DFT results

Be on In's site in zinc-blende InP in F-43m (charge -1, no free-carrier scattering, 1e20 defects/cm³) was studied in r²SCAN + T-matrix and Boltzmann transport (remark: this method missed its lab check on dopants that give free carriers; the defect's scattering is probably a little low), where its lattice thermal conductivity at 300 K (with only the defect's force-constant change) equals 42.4 W/(m K). Within HSE06 (partly with r²SCAN force constants) + T-matrix and Boltzmann transport, a K substitutional on Si in 3C-SiC (defect charge +1, spin moment 2 μB, concentration 1·10²⁰ cm⁻³, neglecting scattering by free electrons and holes) (remark: the same calculation in r2SCAN missed its lab check on dopants that give free carriers; leaves out scattering by the defect's spin or reorientation; may not be converged in the phonon mesh) is found to have a lattice thermal conductivity at 300 K (with only the defect's mass change) of 461 W/(m K). Within HSE06 (partly with r²SCAN force constants) + T-matrix and Boltzmann transport, S on O's site in wurtzite ZnO in P63mc (neutral, 1e20 defects/cm³, averaged over directions) (remark: the same calculation in r2SCAN missed its lab check) is found to have a lattice thermal conductivity at 300 K (free paths limited by boundaries to 20 nm) of 9.86 W/(m K), a lattice thermal conductivity at 300 K (free paths limited by boundaries to 100 nm) of 18.7 W/(m K) and a lattice thermal conductivity at 300 K (free paths limited by boundaries to 1000 nm) of 31.3 W/(m K). Within PBEsol (partly with r²SCAN force constants) + T-matrix and Boltzmann transport, a S substitutional on N in BN in #216 (+1 charge state, 1 × 10²⁰ defects per cm³, excluding phonon scattering by free carriers) (remark: the same calculation in r2SCAN missed its lab check on dopants that give free carriers; the defect's scattering is probably a little low) is found to have a lattice thermal conductivity at 300 K (free paths limited by boundaries to 20 nm) of 59.8 W/(m K), a lattice thermal conductivity at 300 K (free paths limited by boundaries to 100 nm) of 157 W/(m K) and a lattice thermal conductivity at 300 K (free paths limited by boundaries to 1000 nm) of 328 W/(m K). Within HSE06 (partly with r²SCAN force constants) + T-matrix and Boltzmann transport, a Sc substitutional on In in ZnInGaO4 in #160 (direction-averaged, ordered cell, neutral charge state, n_def = 1×10^20 cm^-3) (remark: the same calculation in r2SCAN missed its lab check; the real, disordered material conducts heat much less well) is found to have a lattice thermal conductivity at 300 K (free paths limited by boundaries to 20 nm) of 5.64 W/(m K), a lattice thermal conductivity at 300 K (free paths limited by boundaries to 100 nm) of 10.1 W/(m K) and a lattice thermal conductivity at 300 K (free paths limited by boundaries to 1000 nm) of 17.1 W/(m K). Na on Sn's site in rutile SnO2 in P42/mnm (charge -3, no free-carrier scattering, 1e20 defects/cm³, averaged over directions) was studied in PBEsol (partly with r²SCAN force constants) + T-matrix and Boltzmann transport (remark: the same calculation in r2SCAN missed its lab check on dopants that give free carriers; the change in the bonds probably reaches beyond the atoms calculated), where its lattice thermal conductivity at 300 K (with only the defect's mass change) equals 33.2 W/(m K). A Ge substitutional on Al in wurtzite AlN (direction-averaged, q = +1, n_def = 1e20 cm⁻³, carrier-phonon scattering not included) was studied in HSE06 (partly with r²SCAN force constants) + T-matrix and Boltzmann transport (remark: the same calculation in r2SCAN missed its lab check on dopants that give free carriers), where its lattice thermal conductivity at 300 K (with only the defect's mass change) equals 186 W/(m K). Within HSE06 (partly with r²SCAN force constants) + T-matrix and Boltzmann transport, V on Al's site in alpha-Al2O3 in R-3c (charge -1, 3 unpaired electrons, no free-carrier scattering, 1e20 defects/cm³, averaged over directions) (remark: the same calculation in r2SCAN missed its lab check on dopants that give free carriers; the defect's scattering is probably a little low; leaves out scattering by the defect's spin or reorientation) is found to have a lattice thermal conductivity at 300 K (free paths limited by boundaries to 20 nm) of 11.6 W/(m K), a lattice thermal conductivity at 300 K (free paths limited by boundaries to 100 nm) of 19.0 W/(m K) and a lattice thermal conductivity at 300 K (free paths limited by boundaries to 1000 nm) of 28.0 W/(m K). Within r²SCAN + T-matrix and Boltzmann transport, substitutional H in C in #227 (charge state 0, 1 unpaired spin, H displaced from the lattice site) (remark: this method missed its lab check; leaves out scattering by the defect's spin or reorientation) is found to have a lattice thermal conductivity at 300 K (1e17 defects/cm³) of 2330 W/(m K), a lattice thermal conductivity at 300 K (1e18 defects/cm³) of 2220 W/(m K), a lattice thermal conductivity at 300 K (1e19 defects/cm³) of 1640 W/(m K) and a lattice thermal conductivity at 300 K (1e20 defects/cm³) of 702 W/(m K). Sb on As's site in zinc-blende InAs in F-43m (neutral) was studied in r²SCAN + T-matrix and Boltzmann transport (remark: this method missed its lab check; the host's gap nearly or wholly closes in this functional), where its lattice thermal conductivity at 300 K (1e17 defects/cm³) equals 24.2 W/(m K), its lattice thermal conductivity at 300 K (1e18 defects/cm³) equals 24.1 W/(m K), its lattice thermal conductivity at 300 K (1e19 defects/cm³) equals 23.4 W/(m K), its lattice thermal conductivity at 300 K (1e20 defects/cm³) equals 19.5 W/(m K) and its lattice thermal conductivity at 300 K (1e21 defects/cm³) equals 11.9 W/(m K). Within PBEsol (partly with r²SCAN force constants) + T-matrix and Boltzmann transport, Cu on In's site in bixbyite In2O3 in Ia-3 (S6-symmetric In site, charge +2, no free-carrier scattering, 1e20 defects/cm³) (remark: the same calculation in r2SCAN missed its lab check on dopants that give free carriers; sensitive to a small gap between the defect's levels) is found to have a lattice thermal conductivity at 300 K (with only the defect's mass change) of 12.5 W/(m K). A N substitutional on As in cubic BAs (1×10²⁰ defects per cm³ in the -1 charge state, 1 unpaired spin each, N displaced from the lattice site, without phonon-carrier scattering) was studied in HSE06 (partly with r²SCAN force constants) + T-matrix and Boltzmann transport (remark: the same calculation in r2SCAN missed its lab check on dopants that give free carriers; leaves out scattering by the defect's spin or reorientation; from a small supercell, whose images affect the defect strongly), where its lattice thermal conductivity at 300 K (free paths limited by boundaries to 20 nm) equals 18.3 W/(m K), its lattice thermal conductivity at 300 K (free paths limited by boundaries to 100 nm) equals 45.7 W/(m K) and its lattice thermal conductivity at 300 K (free paths limited by boundaries to 1000 nm) equals 85.8 W/(m K).